Calculations on the boron-oxygen pair (B$_{\mathrm{N}}$–O$_{\mathrm{N}}$) in h-boron nitride [P6$_{3}$/mmc] (defect charge +1, lattice constants taken from experiment) with r2SCAN (remark: such values missed their lab check) yield an initial-state ΔBE(N 1s) vs. defect-free crystal (single atom at r = 3.9 Å from defect center) of 0.53 eV.
Calculations on Ga on Al's site next to Hf on Al's site in wurtzite AlN [P63mc] (charge +1) with r2SCAN (remark: such values missed their lab check) yield an initial-state ΔBE(N 1s) vs. defect-free crystal (single atom at r = 1.2 Å from defect center) of 1.06 eV, an initial-state ΔBE(N 1s) vs. defect-free crystal (single atom at r = 2.1 Å from defect center) of 0.76 eV, an average change in nitrogen 1s binding energy from its perfect-crystal value for 2 atoms 2.5 Å from the defect center (initial-state approximation) of 0.68 eV, an average change in nitrogen 1s binding energy from its perfect-crystal value for 2 atoms 3.1 Å from the defect center (initial-state approximation) of 0.75 eV, an initial-state ΔBE(N 1s) vs. defect-free crystal (single atom at r = 3.4 Å from defect center) of 0.61 eV and an initial-state ΔBE(N 1s) vs. defect-free crystal (single atom at r = 4.3 Å from defect center) of 0.88 eV.
With r2SCAN, we obtain for ruthenium at an interstitial site in α-gallium nitride (charge state 0) (remark: such values missed their lab check; the ground state's spin is unsure) an initial-state ΔBE(N 1s) vs. defect-free crystal (single atom at r = 1.8 Å from defect center) of -0.17 eV, an initial-state ΔBE(N 1s) vs. defect-free crystal (single atom at r = 2.2 Å from defect center) of 0.16 eV, an initial-state ΔBE(N 1s) vs. defect-free crystal (single atom at r = 2.3 Å from defect center) of 0.17 eV, an average change in nitrogen 1s binding energy from its perfect-crystal value for 2 atoms 3.0 Å from the defect center (initial-state approximation) of -0.13 eV, an initial-state ΔBE(N 1s) vs. defect-free crystal (single atom at r = 3.4 Å from defect center) of -0.16 eV and an average change in nitrogen 1s binding energy from its perfect-crystal value for 2 atoms 3.5 Å from the defect center (initial-state approximation) of 0.09 eV.